r²SCAN+D3(BJ) gives a 2D sheet of Ta2BSe2 [R-3m, no. 166] (2 layers thick) a density of states within about 0.2 eV of the Fermi energy of 0.306 states/eV per atom.
HSE06 predicts that TaPd [P4/nmm, no. 129] has a density of states within about 0.2 eV of the Fermi energy of 0.344 states/eV per atom and a mean Fermi velocity ⟨vF⟩ of 6.424 10⁵ m/s.
r²SCAN+rVV10 predicts that a (010)-oriented surface of InPd4Sb3 [Imm2, no. 44] (11.2 Å slab) has a density of states within about 0.2 eV of the Fermi energy of 0.578 states/eV per atom.
HSE06 predicts that the (100) surface of MnIr2Ni6 [P-1] (8.6 Å film) (remark: not the ground state) has a density of states within about 0.2 eV of the Fermi energy of 0.316 states/eV per atom, a spin polarisation near the Fermi level of -19.45 % and a max. atomic spin moment ms of 4.067 Bohr magnetons.